DFT results

Crystal	System	Functional	Remark	Result
otherwise clean InP(111)A-2×2	reaction C2H5* → H* + C2H4(g) (β-hydride elimination; the group's β H atom goes to a surface P atom that is bonded to its site) at two bonded surface atoms (In-C2H5 and bare P), 1.80 nm² cell	transition-state theory on rev-vdW-DF2//r2SCAN+rVV10	not checked against measurements; its electronic state is in doubt	log10[k(400 °C)/s⁻¹] 4.3; log10[k(550 °C)/s⁻¹] 5.9; log10[k(700 °C)/s⁻¹] 6.9
Si(001)-(2×1) with no spectator adsorbates around the reaction site	reaction SiH2Cl* → SiH2* + Cl* (decomposition of an adsorbed fragment; the group's Cl moves to a surface Si atom that is three or more bonds from its site, and its Si atom bonds to a surface Si atom that is two bonds from its site) at the two atoms of one dimer (Si-SiH2Cl and Ge-Cl), A = 2.36 nm² per surface cell	transition-state theory on RPBE//r2SCAN+rVV10	r2SCAN+rVV10 missed its lab check on barriers; a state with two lone dangling bonds may have a lower, spin-polarized form; the reference surface relaxed to a lower form	log10[k(400 °C)/s⁻¹] 6.4; log10[k(600 °C)/s⁻¹] 7.7; log10[k(800 °C)/s⁻¹] 8.4; log10[k(1000 °C)/s⁻¹] 9.0